Simulation summary

LDA predicts that cobalt diantimonide (CoSb2) in Pa-3, cubic has a density of states within about 0.4 eV of the Fermi energy of 0.899 states/eV per atom.

PBEsol predicts that theta-Al2Cu in I4/mcm, tetragonal (under 3 GPa pressure) has a bulk resistivity × MFP, c direction of 6.729 10⁻¹⁶ Ω m².

PBEsol gives MnO8SnTa2 in C2/m, monoclinic (ε_biax = +0.8% in the (100) plane) a lattice parameter along the a axis of 8.729 Å, a b of 5.983 Å, a c lattice constant of 6.665 Å, a density of 6.338 g/cm^3, a mean nearest-neighbour distance of 1.878 Å and a distance from tin to the closest atom in its first coordination shell of 2.027 Å. Measurements on unstrained MnO8SnTa2 (wodginite, C2/c) find a density of 7.69 g/cm³ (single crystal, natural mineral).

r²SCAN predicts that BPt3 in Pnma, orthorhombic has a density of 18.63 g/cm^3, a mean nearest-neighbour distance of 2.147 Å, a lattice parameter along the a axis of 5.511 Å, a b of 7.797 Å, a c lattice constant of 4.945 Å and an average distance from the Pt site to its 2 nearest neighbors of 2.191 Å.